Calculated properties

* HfF₄ (100), reaction Hf* + F* + NH3(g) → Hf(NH2)* + HF(g) at a top Hf atom (originally bonded to 6 F), 1.52 nm² slab cell: ωB97M-V//r2SCAN+rVV10 (remark: not checked against measurements) reaction energy ΔE for taking up the ligand 0.70 eV
* parallel bilayer of CdI2-type PbBr2 midway between AbC AbC and AbC BcA stacking, stacking notation starts at the bottom, capitals mark anions: r2SCAN+rVV10 (remark: not checked against measurements) total energy relative to the AbC AbC-stacked bilayer 17.95 meV per unit cell, interlayer distance between facing atomic planes 3.166 Å
* ZrC (Fm-3m), Sn migration by the vacancy mechanism, on Zr's site, paired with a vacancy of Zr: DFT (r2SCAN) q_Bader(Sn) at the transition state 1.04 e, magnetic moment of Sn at the transition state 0 μB, transition-state relaxation volume 6.6 Å³, shortest Sn-C interatomic distance at the saddle point 2.26 Å
* NbB2 (P6/mmm), interstitial Mg: PBEsol on r2SCAN geometries (remark: not checked against measurements; it pushes an atom of B off its site) dissolution energy of Mg, referenced to bulk Mg 9.83 eV
* carbon (C) (Fd3̄m), substitutional lithium dopant (Li_{C}), charge 0, spin 3/2, about C3v symmetry, nucleus: C with 3 C at 1.48 Å and 1 Li at 1.74 Å, with the most spin: r2SCAN on HSE06 geometries (remark: in a test radical the isotropic part was over 25% off the all-electron value) ¹³C Fermi contact term a 41.1 MHz, anisotropic ¹³C HFC A_aniso (A∥ = A_iso + 2A_aniso) 22.8 MHz
* HBr on hydroxylated monoclinic ZrO₂(001) with 7.5 bridging OH per nm², molecularly adsorbed at 0.93 per nm²: r2SCAN+rVV10 (remark: at best metastable, as a reacted form is lower in r2SCAN+rVV10) sum of the net atomic Bader charges over the adsorbate -0.04 e, adsorption-induced vacuum level shift 0.38 eV
* β-Si₃N₄(0001) (NH₂: 6.0 nm⁻², NH: 6.0 nm⁻²), band of the antisymmetric Si-C stretch of CH3 bonded to Si (mixed with the rock of CH3 bonded to Si; skeletal bend at Si bonded to two C and two N; the higher in wavenumber of 2 such; one mode per cell) at the reacting site after the step N-H* + SiMe3(NMe2) → N-SiMe2(NMe2)* + CH4, 1.5 nm² per periodic cell: r2SCAN+rVV10 (remark: the product may have lower forms) average interatomic distance in the bonds that stretch 1.870 Å, bond-parallel Cartesian force constant k∥ between the two bonded atoms 14.4 eV/Å², weight of the assigned motion in the band 38 %
* ZB gallium(III) arsenide, cobalt interstitial (Coᵢ), charge +1, spin 1, about Td symmetry, nucleus: Ga with 4 As at 2.41 to 2.49 Å and 1 Co at 2.57 Å, 2.57 Å from the atom with the most spin, mean of 4 alike: PBEsol on HSE06 geometries Voronoi atomic spin population ρ 0.004 electrons
* N-for-O substitution in amorphous Ga-Zn oxide with 5 Ga to every 1 Zn, O site, originally CN = 3 with r(O–Ga) = 1.84, 1.86, 2.01 Å: HSE06 (relaxed in HSE06) (remark: a learned potential made the glass; not checked against measurements, and a related check on crystals missed; one site in one model; may include the glass's own relaxation; includes a lasting rearrangement of the glass) effective electron–electron correlation energy U 0.76 eV
* interstitial H near the interface of amorphous SiO2 on β-Ga2O3(-201), 1.6 Å into the amorphous SiO2 from interface 2, bonded to 1 O at charge +1, bonded to 1 Ga at charge -1: TASK (remark: one site in one model; the H stays a proton, with its electrons on the stack's own atoms; not converged with the cell's size; its depth differs with its charge; the same calculation in HSE06 missed its lab check) U_eff (q = 0) -4.85 eV
* β-ZrF₄ (100) facet, reaction Zr(acnac)2* + F* + Hacnac(g) → Zr(acnac)3* + HF(g) (acnac = 4-iminopent-2-en-2-olate) at a top Zr atom (originally bonded to 6 F), 1.54 nm² slab cell: ωB97M-V//r2SCAN+rVV10 (remark: not checked against measurements; a state may be metastable; crowded by its periodic images) reaction energy ΔE for taking up the ligand 1.01 eV
* CuCl on the Al/Cu-terminated (101) facet of the θ phase of CuAl₂: rev-vdW-DF2 (remark: this method missed its lab check on binding energies) Gibbs adsorption energy within the harmonic approximation at 200 °C and 10 Pa -2.29 eV, Gibbs adsorption energy within the harmonic approximation at 300 °C and 10 Pa -2.05 eV, Gibbs adsorption energy within the harmonic approximation at 400 °C and 10 Pa -1.82 eV
* wurtzite gallium(III) nitride, lithium-scandium pair (Li_{Ga}–Sc_{Ga}), total magnetization (μB): 2 for q = 0, 1 for q = -1: DFT (r2SCAN) (remark: the spin is unsure; from an extrapolated curve; such barriers missed their lab check, and real ones can be far lower) classical barrier for hole capture at charge state -1 (configuration-coordinate diagram) 0.00 eV, activation barrier for capture of a hole at charge -1, Marcus model 0.00 eV
* cobalt monosilicide (CoSi) (P2₁3), unsupported (100) film with a thickness of 0.66 nm, made, from projections on atom-centered spheres, film 12 atomic layers thick, both surfaces ending in Co/Si and cut 0.87 Å above the next Co/Si layer, ordered adsorption of 5.2 Cl atoms per nm² on the upper one, current flow at 300 K along the in-plane <100> direction that conducts better: DFT (r2SCAN) (remark: a lower magnetic state may have been missed; magnetic here, unlike the bulk, perhaps spuriously; functionals differ widely on its moments; very sensitive to the Fermi level) fraction of the ballistic conductance carried by layer 12 from the top (Co) 16.7 %
* a-In–Ga–Zn–O with cation ratio In:Ga:Zn = 2:3:1, O atom (neighbours Ga at 1.86 Å (which has 4 O), In at 2.08 Å (5 O), In at 2.09 Å (6 O)), pristine, quenched model 5, 1 eV broadening, energies calibrated against the measured ZnO peak: r2SCAN with a full core hole (remark: such values missed their lab check; a learned potential made the glass) photon energy at which the O K-edge absorption cross section first reaches 0.25 Mb 531.79 eV, E_centroid (O K-edge XAS, 528–548 eV) 538.60 eV, oxygen K-edge absorption peak energy (1st of 3 peaks) 533.8 eV, energy of the 2nd of 3 peaks in the O K-edge XANES 539.5 eV, O K-edge absorption peak energy (3rd of 3 peaks) 545.0 eV
* amorphous In-Zn oxide (In:Zn = 1:2), O atom (bonded to 2 In and 2 Zn at 1.90 to 2.61 Å), defect-free, quenched sample 3: LAK on r2SCAN geometries (remark: such values missed their lab check; a learned potential made the glass) ¹⁷O quadrupole coupling constant (C_Q) 2.78 MHz
* α-cristobalite SiO2(101) with 4.9 single silanols per nm², band of the C-H stretch of CH3 bonded to N (the lower in wavenumber of 2 such; one mode per cell) at the reacting site after the step La-O-H* + Hf(NMe2)4 → La-O-Hf(NMe2)3* + HNMe2 (earlier: LaCp3 binds at O-H and loses Cp as CpH, then H2O replaces the grafted group's Cp with OH, releasing CpH (twice)), 1.6 nm² cell: DFT-PBEsol (remark: not checked against measurements; another conformer than in r2SCAN+rVV10; other bonds also changed, which the equation doesn't show; the product may have lower forms) IR intensity per cell with the field normal to the surface 1.8 km/mol
* pristine copper (100) substrate, C atom (in C2H5Zn; bonded to 3 H and C) of the adsorbed product of the step ZnEt2 → ZnEt* + Et*, adsorbed at an areal density of 0.99/nm²: r2SCAN ΔSCF on r2SCAN+rVV10 geometries (remark: its lab check passed, but had no case like this; the product may have lower forms) EB(C 1s) (EF = 0, calibrated to one experimental line) 284.38 eV
* CuAu-type In₀.₅Ga₀.₅As, iron on the gallium site (Fe_{Ga}), total magnetization (μB): 5 for q = 0, 4 for q = -1: HISS (remark: a lower electronic state was found; a real capture probably passes through an excited state; such barriers missed their lab check, and real ones can be far lower) ΔEb for e⁻ capture (Marcus), initial charge state 0 1.62 eV, classical barrier for hole capture at charge state -1 (configuration-coordinate diagram) 0.03 eV, activation barrier for capture of a hole at charge -1, Marcus model 0.03 eV
* amorphous In-Ga-Zn oxide (In:Ga:Zn = 1:3:2), O atom (neighbours Ga at 1.87 Å (which has 4 O), Ga at 2.05 Å (3 O), In at 2.23 Å (6 O), In at 2.23 Å (6 O); 3.35 Å from the defect) at an O vacancy holding one H (charge -1; as H on metal; the missing O was bonded to 2 Ga and 1 Zn; nearest metals Ga at 1.6 Å, Zn at 1.7 Å, Ga at 1.9 Å, Ga at 2.9 Å and Zn at 3.4 Å): DFT (r2SCAN) (remark: not checked against measurements; a learned potential made the glass; it may ionize in a larger cell; metals trap two of the electrons, and in HSE06 such forms are almost never as stable as charge +1; without the cell's charged background, about 0.2 eV higher per unit of positive charge; with the core hole its sign may differ) initial-state O 1s core-level shift (CLS) from the mean O binding energy in the defect-free film -0.12 eV, ΔEB(O 1s, initial state) with respect to the same site in the defect-free cell -0.51 eV
* third intermediate (INT3) in the aqueous hydrolysis of the Si-Ge bond of Si(OH)₃-Ge(GeH₃)₃, a cluster model of SiGe, 3 further explicit waters, in pure water, associative path; at this point: with the bond broken and a new group on the center: B3LYP-D4/C-PCM Si–Ge distance to the leaving group 4.192 Å
* silicon dangling bond with three silicon back bonds near the interface of HfO₂ on SiO₂/Si(001), 0.6 Å into the Si from interface 4, the lower (001) face of Si against SiO2, total charge 0, reaction: Si• + H2 → Si-H + H: r2SCAN+rVV10 (remark: one path at one site in one model; an end point may not be fully relaxed; the same calculation in HSE06 missed its lab check) E(separated products) − E(separated reactants) 1.31 eV
* bare tetragonal SrTiO3(001), TiO2-ended, ordered monolayer of the alcohol C18H38O (R-OH → RO* + H*, R = octadecyl, H* on a surface anion), 4.95 molecules per nm², 3 per cell: r2SCAN+rVV10 on rev-vdW-DF2 geometries (remark: not checked against measurements; protons moved, so the layer isn't quite the equation's product) energy of reaction per attached molecule starting from the unfunctionalised substrate and the gas (negative if downhill) -2.96 eV
* short-circuited Ru(0001)/Pca2_1-Hf₀.₅Zr₀.₅O₂(111)/Ru(0001) heterostructure, N = 6 cation planes, ordered solid solution, hcp Ru coherently strained to the film, abrupt single-domain slab, P measured from cubic Fm-3m fluorite, one monolayer of Pt in place of the top electrode's first plane, polarized toward the top interface: TASK on r2SCAN+rVV10 geometries (remark: not checked against measurements) normal component of the electric field within the film (negative if directed against the polarisation) 2.1 MV/cm
* B on Nb's site in amorphous NbN, mean over sites: DFT (r2SCAN) (remark: a learned potential made the glass) q_Bader(B) 1.67 e, atoms-in-molecules (AIM) volume of B 4.2 Å³, magnetic moment of the boron atom, m(B) 0 μB, shortest interatomic distance from B 1.47 Å
* AlN(0001) terminated by NH₂ on 75 % and NH₃ on 25 % of the top-layer Al atoms, recoil ejection of Al(NH2) from the surface, Al(NH₂) recoiling as a unit along the outward normal, bound to the surface by 3 Al–N bonds, its Al initially 2.42 Å below the uppermost atom, 1.00 nm² supercell at 0 K: DFT (r2SCAN) mean d_Al-N to the surface prior to the kick 1.90 Å, pre-kick Al-N bond length in the group 1.86 Å, mean N-H bond length within the group before the kick 1.01 Å, net Bader charge on the group before the kick 1.62 e, q(Al) of the kicked atom (Bader partitioning, before recoil) 2.40 e, mean Bader charge on the bonded N neighbors before the kick -2.39 e
* Ag substituting for Zr in amorphous Ru₅₀Zr₅₀, mean across local environments, one per site: RPBE on r2SCAN geometries (remark: the same calculation in r2SCAN missed its lab check; a learned potential made the glass; some hops end in hardly any well; only 1 site gave a value; sites were chosen for an easy hop of the host's atom) Q − Q_self for the vacancy hop, with Zr as the self-diffusing atom (barrier difference less binding) -0.02 eV
* monoclinic gallium(III) oxide, silicon-titanium pair (Si_{Ga}–Ti_{Ga}), charge +1, spin 1/2, on the Ga site with 4 O at a mean 1.84 Å and the Ga site with 6 O at a mean 2.00 Å, about Cs symmetry, nucleus: O with 2 Ga at 1.82 to 1.93 Å and 1 Ti at 2.00 Å, 2.0 Å from the atom with the most spin, mean of 2 alike: r2SCAN on HSE06 geometries (remark: in a test radical the isotropic part was over 25% off the all-electron value) ¹⁷O Fermi contact term 2.36 MHz, anisotropic ¹⁷O hyperfine coupling constant b (A∥ = a + 2b) -2.02 MHz
* bridged organosilica glass (SiCOH) with 25% CH₂ and 75% O bridges (simulated as Si₃₂C₁₆O₄₈H₃₂), reaction Si-C + HBr → Si-Br + H-C of one molecule with one Si-C bond, one bond chosen as representative, 1.84 Å long, coordination 3 O + 1 C at the attacked Si and 2 H + 2 Si at the leaving C, angles to the bond at that C 110°, 110°, 110°: r2SCAN+rVV10 (remark: the glass is a bond-switching model) ΔZPE of the pre-reaction complex (vs. free molecule + bare glass) 0.04 eV, zero-point energy (ZPE) contribution to the transition state energy, referenced to the isolated molecule and the empty glass 0.08 eV, ZPE(products) − ZPE(free reactant molecule) − ZPE(empty glass) 0.15 eV
* gas-phase reaction Co(tmeda)Cl₂ + Cl → Co(CH₃N(CH₃)CH₂CHN(CH₃)CH₃)Cl₂ + HCl, tmeda: tetramethylethylenediamine: PW6B95-D3(BJ) on a saddle from the learned potential OrbMol-v2 (remark: not checked against measurements; DFT didn't confirm this saddle) transition-state electronic energy relative to the separated reactants, triplet path -16.5 kJ/mol
* the reaction SiH2I2* → SiH2I* + I* on Si-terminated NbSi2(10-12) precovered with 13.7 Si per nm², 1.53 nm² cell: r2SCAN+rVV10//rev-vdW-DF2 (remark: not checked against measurements; the surface itself rearranges; the layer has a lower arrangement that the search missed) reaction energy for separately adsorbed reactants and products -1.30 eV
* MoOCl3 adsorbed on Mo(110) precovered with 3.6 C2H5 per nm², 1.12 nm² cell: rev-vdW-DF2 (remark: this method missed its lab check on clean surfaces; it may split as it lands; an adsorbed state may be short-lived) ΔE_ads relative to the clean surface (positive = weaker adsorption) 0.97 eV